Computed values

Crystal	Case	Theory	Remark	Adsorption energy (negative if bound) [eV]
pyridine adsorbed on α-cristobalite SiO2(101) with 4.9 single silanols per nm²	coverage 0.61 per nm², intact	r2SCAN+rVV10	this method missed its lab check	-0.88